[r2SCAN] tetragonal CsAuI₂Cl (I4/mmm) (remark: doubtful: it includes the strain energy of another functional's geometry): mixing enthalpy with respect to I4/mmm CsAuCl₃ and I4/mmm CsAuI₃ = 0.975 meV atom⁻¹